Crystal & Symmetry & System & Theory & Result \\
\hline
NbTaCs2N4 & I-4 & - & DFT (r2SCAN) & magnetic moment 0.00 μB per atom \\
CaLaAgHgO4 & P2/c & Na on Ca's site & the study of a defect (r²SCAN, against HSE06's band edges, with one trapped carrier's self-interaction removed) & ΔHf of the defect at EF = E_VBM + Eg/2 in its most favorable growth limit 0.14 eV \\
SrBaK4O4 & P-3m1 & - & DFT (r2SCAN) & magnetic moment 0.00 μB per atom \\
(10-14)-oriented InNaSe2 surface & R-3m & - & r²SCAN+rVV10 & valence band maximum below the vacuum level 5.43 eV \\
Hg3Au4CuPt4 & P3m1 & - & DFT (r2SCAN) & magnetic moment 0.00 μB per atom \\
CrBi2SiO8 & P21/m & - & DFT (r2SCAN) & calculated density 5.99 g/cc; ΔE vs. competing phases 10 meV per atom; energy of cohesion 4.89 eV/atom \\
Ba2AgNb3O10 & I-4m2 & - & hybrid DFT (HSE06) & computed energy band gap 2.42 eV \\
Al4In8SbAs11 & Pm & - & r²SCAN+rVV10 & shear modulus of elasticity 32 GPa; modulus of elasticity in tension 82 GPa \\
CuLi2I3 & Cmc21 & - & hybrid DFT (HSE06) & formation energy per atom -1.03 eV/atom \\
Sn5Ni4Ba9O27 & R-3m & - & DFT (r2SCAN) & formation energy per atom -2.20 eV/atom \\
Y5SiSe4 & Immm & - & DFT (r2SCAN) & bulk elastic modulus 79 GPa \\
RuPtTe4 & P21/c & - & r²SCAN+rVV10 & calculated density 9.68 g/cc; ΔE vs. competing phases 109 meV per atom; energy of cohesion 4.12 eV/atom; electronic density of states at the Fermi level N(EF) 0.68 per eV per atom \\